With RPBE//r²SCAN+rVV10, we obtain for the reaction Mo(cht)(CO)3 → Mo(cht)(CO)2* + CO* (Mo(cht)(CO)3 = tricarbonyl(cycloheptatriene)molybdenum) on clean ruthenium (0001) surface (cell footprint 1.01 nm²) (remark: r2SCAN+rVV10 missed its lab check on barriers; a higher saddle may lie on the way; a lower path may exist) an energy of the transition state with respect to the separated reactants of -0.85 eV.

With ωB97M-V//r²SCAN+rVV10, we obtain for the reaction Ru(acac)2(CO)2 → Ru(acac)2(CO)* + CO (Ru(acac)2(CO)2 = bis(acetylacetonato)dicarbonylruthenium) at a full inhibitor layer of (dimethylamino)trimethylsilane (bound by SiMe3(NMe2) + H* → SiC3H9* + C2H7N; 2.8 per nm²), less one molecule per cell, on a-SiO2 with an OH site density of 4.1 sites/nm² (cell footprint 1.45 nm²) (remark: not checked against measurements; an unconfirmed saddle; one patch of a glass that a learned potential made; the slab has a lower form) an energy of the transition state with respect to the separated reactants of 0.82 eV and a change in transition-state energy on inhibition, inhibited minus uninhibited, most favourable site on each surface of 0.46 eV.

With PBE0-D3(BJ) on r²SCAN+rVV10 geometries, we obtain for the reaction Si-CH3 + H2O → Si-OH + CH4 of one molecule with one Si-CH3 bond in organosilicate glass (SiCOH) with CH3/Si = 1/3 (Si30C10O55H30 model) (single typical site: bond length 1.83 Å, Si under attack with 3 O and 1 C neighbors, departing C with 3 H and 1 Si neighbors and angles to the bond of 110°, 111° and 111°) (remark: barely checked against measurements; the glass is a bond-switching model; probably about 0.2 eV too low, to judge by coupled cluster on molecules) an ETS (vs. free gas + empty glass) of 1.81 eV and a barrier to reaction from the molecule's energetically most favourable state beside the bond of 2.25 eV.

With ωB97M-V//r²SCAN+rVV10, we obtain for the reaction OH* + pyrrole → NC4H4* + H2O on a-Al2O3 with an OH site density of 7.2 sites/nm² (cell footprint 1.11 nm²) (remark: r2SCAN+rVV10 missed its lab check on barriers; one patch of a glass that a learned potential made; other bonds change too; the slab has a lower form) an energy of the transition state with respect to the separated reactants of 0.08 eV.